compound, system, theory, remark, result
α-cristobalite SiO2(101) with 4.9 single silanols per nm², "band of the Si-O stretch of OH bonded to Hf and Si (mixed with the motion of the slab's own bonds; one mode per cell) at the reacting site after the step Hf-O-H* + SiH3(NiPr2) → Hf-O-SiH3* + HNiPr2 (earlier: HfCl4 binds at O-H and loses Cl as HCl, then H2O replaces the grafted group's Cl with OH, releasing HCl (three times)), 1.6 nm² cell", r2SCAN+rVV10, the product may have lower forms, ⟨d⟩ of the stretching bonds 1.669 angstrom; axial component of the bond's Cartesian interatomic force constant 19.9 eV/Å²; share of the assigned vibration in the band 59 %
Si(111) with adsorbed H covering the rest of the surface, "band of the symmetric Ge-H stretch of GeH3 bonded to Si (one mode per cell) at the reacting site after the step GeH4(g) → GeH3* + H* (at two neighbouring top atoms (bare Si and bare Si)), 1.2 nm² cell", DFT (PBEsol), the product may have lower forms, ⟨d⟩ of the stretching bonds 1.536 angstrom